We ran DFT (PBEsol) on BaZnCuSi (R3m) and found that its c13 is 29.22 GPa, its c33 is 79.14 GPa, its c44 is 20.42 GPa, its polarization-averaged intraband plasma energy is 4.342 eV, its ħω_p,ab is 4.921 eV and its ħω_p,c is 2.853 eV.
When RbCuS (P6₃/mmc) is calculated with hybrid DFT (HSE06), the c13 is 15.10 GPa, the c33 is 62.23 GPa, the c44 is 18.37 GPa, the polycrystalline Poisson's ratio ν (Hill average) is 0.239, the speed of sound (longitudinal, polycrystalline) is 4.230 km/s and the transverse elastic wave velocity in the polycrystal is 2.478 km/s.
When MgAuZn₂ (I4̄m2) is calculated with DFT (PBEsol), the c13 is 84.79 GPa, the c33 is 114.7 GPa, the c44 is 42.60 GPa, the polarization-averaged intraband plasma energy is 7.441 eV, the ħω_p,ab is 7.875 eV and the ħω_p,c is 6.484 eV.
We ran DFT (PBEsol) on Ca₄PTe₂Cl (I4/mmm) and found that its c13 is 18.92 GPa, its c33 is 55.27 GPa, its c44 is 18.21 GPa, its polycrystalline Poisson's ratio ν (Hill average) is 0.245, its speed of sound (longitudinal, polycrystalline) is 4.478 km/s and its transverse elastic wave velocity in the polycrystal is 2.601 km/s.
We ran DFT (PBEsol) on WRu₂Ir (P4/mmm) and found that its c13 is 271.4 GPa, its c33 is 518.4 GPa, its c44 is 278.1 GPa, its polarization-averaged intraband plasma energy is 6.298 eV, its ħω_p,ab is 6.285 eV and its ħω_p,c is 6.326 eV.
When Sc₂HfCu (P4/mmm) is calculated with HSE12s+SOC, the c13 is 57.29 GPa, the c33 is 130.4 GPa, the c44 is 56.03 GPa, the polycrystalline Poisson's ratio ν (Hill average) is 0.267, the speed of sound (longitudinal, polycrystalline) is 4.590 km/s and the transverse elastic wave velocity in the polycrystal is 2.586 km/s.
We ran hybrid DFT (HSE06) on BaLaMg₂ (P4/mmm) and found that its c13 is 19.78 GPa, its c33 is 29.68 GPa, its c44 is 26.11 GPa, its polycrystalline Poisson's ratio ν (Hill average) is 0.244, its speed of sound (longitudinal, polycrystalline) is 3.421 km/s and its transverse elastic wave velocity in the polycrystal is 1.990 km/s.
We ran DFT (r2SCAN) on Cr₅Al₄Si (P4/mmm) and found that its c13 is 101.7 GPa, its c33 is 222.5 GPa, its c44 is 61.42 GPa, its largest on-site spin moment is 2.805 μ_B, its polycrystalline Poisson's ratio ν (Hill average) is 0.298 and its speed of sound (longitudinal, polycrystalline) is 6.806 km/s.
We ran DFT (PBEsol) on Cs2AuCl (P4/mmm) and found that its c13 is 10.08 GPa, its c33 is 32.10 GPa, its c44 is 9.95 GPa, its polycrystalline Poisson's ratio ν (Hill average) is 0.252, its speed of sound (longitudinal, polycrystalline) is 2.253 km/s and its transverse elastic wave velocity in the polycrystal is 1.297 km/s.
We ran DFT (r2SCAN) on Ga₃BP₄ (P4̄m2) and found that its c13 is 66.55 GPa, its c33 is 185.3 GPa, its c44 is 83.85 GPa, its polycrystalline Poisson's ratio ν (Hill average) is 0.222, its H_V (empirical estimate) is 10.49 GPa and its speed of sound (longitudinal, polycrystalline) is 6.981 km/s.
When Be3Mg3S5Te (P3m1) is calculated with DFT (PBEsol), the c13 is 39.46 GPa, the c33 is 140.8 GPa, the c44 is 17.26 GPa, the polycrystalline Poisson's ratio ν (Hill average) is 0.329, the speed of sound (longitudinal, polycrystalline) is 6.040 km/s and the transverse elastic wave velocity in the polycrystal is 3.052 km/s.
When Y₂AuZn (P4/mmm) is calculated with hybrid DFT (HSE06), the c13 is 46.76 GPa, the c33 is 120.9 GPa, the c44 is 45.09 GPa, the polycrystalline Poisson's ratio ν (Hill average) is 0.262, the speed of sound (longitudinal, polycrystalline) is 4.034 km/s and the transverse elastic wave velocity in the polycrystal is 2.292 km/s.